crystal, system, functional, remark, result
clean Si(100)-p(2×2) surface with asymmetric dimers, "Cl atom (bonded to P; one of 3 alike) of intact adsorbed PCl3, at a coverage of 0.85/nm²", PBEsol ΔSCF on r2SCAN+rVV10 geometries, "its lab check passed, but had no case like this; at best metastable, as a reacted form is lower; less sure, as electrons probably drifted into a level that the hole pulls down", "core-level Cl 2p3/2 binding energy (from the vacuum level of the adsorbate-free surface, calibrated to one measured line) 205.04 eV"
"fluorinated monoclinic HfO2(-111), with 18.3 F per nm²", "Cl atom (bonded to Hf; one of 3 alike) of intact adsorbed HfCl4, coverage 0.76 per nm²", r2SCAN ΔSCF on r2SCAN+rVV10 geometries, "its lab check passed, but had no case like this; the surface is metastable, as it has a lower form; partly dissociated, with a bond stretched by over 18%; a bond of the surface opens", "core-level Cl 2p3/2 binding energy (from the vacuum level of the adsorbate-free surface, calibrated to one measured line) 204.82 eV"
bare Mo(110), "Cl atom (in Cl4Ta; bonded to Ta, and to Mo of the surface; one of 2 alike) of the adsorbed product of the step TaCl5 → TaCl4* + Cl*, coverage 0.89 per nm²", PBEsol ΔSCF on r2SCAN+rVV10 geometries, "its lab check passed, but had no case like this; the product may have lower forms", "core-level Cl 2p3/2 binding energy (from the Fermi level, calibrated to one measured line) 199.13 eV"
(101) face of alpha-cristobalite SiO2 carrying 4.9 hydroxyls per square nanometre as single silanols, "Cl atom (in C3H7ClSi; bonded to Si; accepting an H bond from O) of the adsorbed product of the step O-Si(nPr)Cl2* + H → O-Si(nPr)Cl* + HCl (earlier: Si(nPr)Cl3 binds at O-H and loses Cl as HCl), at a coverage of 0.61/nm²", HSE06 ΔSCF on r2SCAN+rVV10 geometries, "its lab check passed, but had no case like this; the product may have lower forms", "core-level Cl 2p3/2 binding energy (from the vacuum level of the adsorbate-free surface, calibrated to one measured line) 205.43 eV"
Ru(0001) surface with a 1/4 ML p(2×2) oxygen adlayer in hcp hollow sites, "Cl atom (in Cl2Si; bonded to Si) of reacted SiHCl3 (split into Cl2Si (on O and Ru), H (on Ru) and Cl (on Ru)), at a coverage of 0.99/nm²", r2SCAN ΔSCF on r2SCAN+rVV10 geometries, "its lab check passed, but had no case like this; other products may be lower", "core-level Cl 2p3/2 binding energy (from the Fermi level, calibrated to one measured line) 198.75 eV"
"O/TiN(111) (1 ML in bulk-continuation N sites, 1/3 of the O present as OH)", "Cl atom (bonded to Mo; one of 2 alike) of intact adsorbed MoOCl4, at a coverage of 1.08/nm²", r2SCAN ΔSCF on r2SCAN+rVV10 geometries, "its lab check passed, but had no case like this; an idealized termination; a bond of the surface opens; a charge-transfer final state, so the main line may lie higher", "core-level Cl 2p3/2 binding energy (from the Fermi level, calibrated to one measured line) 198.09 eV"
bare Ir(111), "Cl atom (in AlCl2; bonded to Al, and to Ir of the surface) of the adsorbed product of the step AlCl3 → AlCl2* + Cl*, coverage 0.98 per nm²", PBEsol ΔSCF on r2SCAN+rVV10 geometries, "its lab check passed, but had no case like this; the product may have lower forms", "core-level Cl 2p3/2 binding energy (from the Fermi level, calibrated to one measured line) 198.51 eV"
clean NiAl(110) slab, "Cl atom (bonded to In) of intact adsorbed InCl3, at a coverage of 1.08/nm²", r2SCAN ΔSCF on r2SCAN+rVV10 geometries, "its lab check passed, but had no case like this; a charge-transfer final state, so the main line may lie higher", "core-level Cl 2p3/2 binding energy (from the Fermi level, calibrated to one measured line) 198.08 eV"
hydroxylated MgO(111) surface with 13.1 bridging OH groups per nm², "Cl atom (bonded to Al; accepting 2 H bonds from O) of intact adsorbed AlMe2Cl, at a coverage of 1.09/nm²", PBEsol ΔSCF on r2SCAN+rVV10 geometries, "its lab check passed, but had no case like this", "core-level Cl 2p3/2 binding energy (from the vacuum level of the adsorbate-free surface, calibrated to one measured line) 201.85 eV"
amorphous InGaZnO4 with 6.9 OH groups/nm², "Cl atom (bonded to Si; Cl-Si 2.15 Å) of intact adsorbed SiHCl3, at a coverage of 0.86/nm²", HSE06 ΔSCF on r2SCAN+rVV10 geometries, "its lab check passed, but had no case like this; one small patch, and a learned potential made the glass; the surface is metastable, as it has a lower form; at best metastable, as a reacted form is lower; a bond of the surface opens", "core-level Cl 2p3/2 binding energy (from the vacuum level of the adsorbate-free surface, calibrated to one measured line) 203.52 eV"
(2×1)-reconstructed Si0.5Ge0.5(100) with each dimer atom capped by a single H, "Cl atom (in ClMoO2; bonded to Mo) of the adsorbed product of the step Si-H* + MoO2Cl2 → Si-MoO2Cl* + HCl, at a coverage of 0.82/nm²", r2SCAN ΔSCF on r2SCAN+rVV10 geometries, "its lab check passed, but had no case like this; one random arrangement of the alloy; the product may have lower forms; less sure, as electrons probably drifted into a level that the hole pulls down", "core-level Cl 2p3/2 binding energy (from the vacuum level of the adsorbate-free surface, calibrated to one measured line) 203.78 eV"
clean (111) surface of aluminum, "Cl atom (bonded to Zr; one of 2 alike) of intact adsorbed ZrCl4, at a coverage of 0.91/nm²", r2SCAN ΔSCF on r2SCAN+rVV10 geometries, "its lab check passed, but had no case like this", "core-level Cl 2p3/2 binding energy (from the Fermi level, calibrated to one measured line) 198.27 eV"